Calculated properties

orthorhombic NaAc3Se4 (Cmmm, orthorhombic) was studied in r²SCAN+rVV10, where its elastic shear modulus equals 28 GPa and its modulus of elasticity in tension equals 72 GPa.
Ag2HgSnTeSe3 (Cm) was studied in DFT-HSE06, where its calculated electronic band gap equals 0.19 eV.
monoclinic SrCaYBiO6 (P21, monoclinic) was studied in r²SCAN with independent particles and HSE06's gap, at 589 nm, where its birefringence at 589 nm (if below the direct band gap) equals 0.015 and its index of refraction at λ = 589 nm (if hν is below the direct bandgap) equals 2.03.
orthorhombic ZnGaON (Pmc21, orthorhombic) was studied in derived from AMSET without the carriers' screening of phonons (r²SCAN's bands fitted to HSE06's, with spin-orbit coupling), and from the phonons' Boltzmann equation (r²SCAN), where its dimensionless figure of merit at room temperature, optimised over hole concentration, using the computed phonon thermal conductivity equals 0.0059.
orthorhombic LiMgCd (Cmcm, orthorhombic) was studied in DFT-r2SCAN, where its average volume per atom equals 19.4 Å³ per atom.
Within DFT-r2SCAN, the (411) surface of tetragonal Rh4Pd5 (I4/mmm, tetragonal) is found to have a surface energy per unit area of 1.97 J/m2.
Within Boltzmann equation in r²SCAN, BeTe (F-43m) (temperature: 300) is found to have an isotropic average of the lattice thermal conductivity tensor at room temperature (Boltzmann transport, r2SCAN meta-GGA) of 77.62 W/m-K, a 300 K lattice thermal conductivity (LTC) in the lowest-κ direction from r2SCAN Boltzmann transport calculations of 77.62 W/m-K, an anisotropy factor κ_lat(max)/κ_lat(min) at room temperature from the BTE with the r2SCAN meta-GGA of 1.00, a mode-averaged phonon linewidth normalized by frequency at room temperature with the r2SCAN meta-GGA of 0.2 % and an off-diagonal share of the lattice thermal conductivity at room temperature from r2SCAN Boltzmann transport of 0.23 %.
tetragonal thallium gallium diselenide (TlGaSe2) (I4/mcm, tetragonal) was studied in r²SCAN+rVV10, where its elastic shear modulus equals 18 GPa and its modulus of elasticity in tension equals 46 GPa.
tetragonal ordered Cd0.25Zn0.75S (I-42m, tetragonal) was studied in DFT-HSE06, where its average volume per atom equals 21.2 Å³ per atom.
tetragonal Mg3UN4 (I4/mmm, tetragonal) was studied in Meep, on r²SCAN with the gap of HSE06, where its wire-grid polarizer extinction ratio at 365 nm equals 1.7 dB and its transmission of the wire grid at 365 nm equals 94 %.
Within r²SCAN+rVV10, for the best-conducting or the mean polarisation, trigonal TiTeS (P3m1, trigonal) is found to have a photon energy for an interband contribution of 1 to the imaginary permittivity (light polarized along the best-conducting direction or polarization-averaged) of 0.44 eV.
triclinic Na2Al2Te3S (P1, triclinic) was studied in DFT-HSE06, where its ω_max(Γ) in HSE06 without LO-TO splitting equals 451 1/cm, its IR intensity of the strongest mode (HSE06) equals 705 km/mol per formula unit, its HSE06 total integrated infrared absorption intensity per unit volume equals 9.34 km/mol per Å³, its fraction of the total IR intensity in the strongest line (HSE06) equals 31 % and its HSE06 frequency of the most intense IR mode equals 380 1/cm.
Within DFT-r2SCAN, hexagonal Lu2InC (P63/mmc, hexagonal) is found to have a bulk modulus B of 81 GPa.
trigonal MgMn2As2 (P-3m1, trigonal) was studied in DFT-r2SCAN, where its ΔHf equals -0.56 eV/atom.
Within DFT-r2SCAN, rhombohedral Y4N3 (R-3m, rhombohedral) is found to have an electron–phonon coupling constant times mean square phonon energy (r2SCAN, including any spin–orbit correction) of 284 meV² and an ω_log (r2SCAN, with any SOC correction) of 30.6 meV.
Within DFT-r2SCAN, hexagonal V4GaC3 (P63/mmc, hexagonal) is found to have a r2SCAN square-wire resistivity ρ (w = 8 nm, T = 300 K, any SOC correction included) of 40.7 uOhm cm, a τ_Drude (300 K, r2SCAN, SOC-corrected where applicable) of 21.6 fs, an electrical resistivity due to phonon scattering at 77 K in the Ziman approximation, using r2SCAN with any correction for spin-orbit interaction of 2.21 uOhm cm, a plasma frequency (r2SCAN, with any SOC correction) of 2.61 eV, a temperature coefficient of the phonon-limited resistivity at room temperature (r2SCAN, with any spin-orbit correction) of 0.455 % per K and a resistivity anisotropy ρ_max/ρ_min (r2SCAN, with any spin-orbit correction) of 3.79.
Within DFT-r2SCAN, orthorhombic LuNiAl2 (Cmcm, orthorhombic) is found to have a calculated electronic band gap of 0.00 eV.
Within r²SCAN+rVV10, InAl3Sb4 (P-43m) is found to have a net magnetization of 0.00 Bohr magnetons per atom.
orthorhombic Y2Co3 (Cmce, orthorhombic) was studied in r²SCAN+rVV10, where its bulk modulus B equals 93 GPa.
orthorhombic praseodymium indate (PrInO3) (Pnma, orthorhombic) was studied in a fit to the RPA's screening (on r²SCAN's bands), where its range-separation parameter μ equals 1.39 Å⁻¹.
Within DFT-HSE06, orthorhombic ordered Ga0.5Al0.5Br2 (Pnna, orthorhombic) is found to have a net magnetization of 0.00 Bohr magnetons per atom.
Within DFT-r2SCAN, the (0001) surface of hexagonal RaGa2O4 (P63, hexagonal) is found to have a surface energy per unit area of 0.95 J/m2.
hexagonal Sc2InO (P63/mmc, hexagonal) (temperature: 300) was studied in Boltzmann equation in r²SCAN, where its average phonon linewidth-to-frequency ratio at room temperature from the Boltzmann transport equation with r2SCAN equals 0.72 % and its off-diagonal share of the lattice thermal conductivity at room temperature from r2SCAN Boltzmann transport equals 0.58 %.
Within DFT-r2SCAN, orthorhombic MoRu2 (Cmcm, orthorhombic) is found to have a ΔHf of 0.04 eV/atom.
Within r²SCAN+rVV10, tetragonal BeIn2Te4 (I-4, tetragonal) is found to have a calculated minimum vertical gap between the valence and conduction bands of 1.37 eV.
tetragonal NpBi3 (I4/mmm, tetragonal) was studied in DFT-r2SCAN, where its net magnetization equals 0.00 Bohr magnetons per atom.
Within DFT-r2SCAN, wurtzite-derived cadmium germanium nitride is found to have a κL along a at room temperature (BTE, r2SCAN) of 23.37 W/m-K, a lattice contribution to the thermal conductivity along b at room temperature (Boltzmann transport, r2SCAN meta-GGA) of 27.50 W/m-K, a c-axis lattice thermal conductivity at room temperature from the Boltzmann transport equation with r2SCAN of 27.46 W/m-K, a MFP below which phonons contribute 50% of κ_lat at room temperature (r²SCAN, BTE) of 500.2 nm, an isotropic average of the lattice thermal conductivity tensor at room temperature without isotopic disorder (phonon Boltzmann equation, r2SCAN meta-GGA) of 26.99 W/m-K and a τ_4ph⁻¹/τ_tot⁻¹ for heat-carrying modes (r2SCAN-BTE, T = 300 K) of 3.9 %.
Ba8Zr3Sb4O24 (P-3m1) was studied in DFT-HSE06, where its average volume per atom equals 14.5 Å³ per atom.
1T-NbSe2 (P-3m1) was studied in r²SCAN+rVV10, where its density equals 6.30 g/cc, its decomposition energy (negative if stable) equals 47 meV/atom, its E_coh per atom equals 5.02 eV/atom and its N(EF) equals 0.60 per eV per atom. Measurements on NbSe2 (P63/mmc) find a density of 6.3 g/cm³.
tetragonal ordered Mg0.4Cd0.6Te0.2S0.8 (I-4m2, tetragonal) was studied in DFT-r2SCAN, where its calculated electronic band gap equals 1.34 eV.
The (110) surface of Ta2Mo (I4/mmm) was studied in DFT-r2SCAN, where its workfunction equals 4.72 eV.
Within perturbation theory (r²SCAN), monoclinic ordered AgInTe1.5S0.5 (C2, monoclinic) is found to have an electronic relative permittivity εel provided to AMSET of 9.0.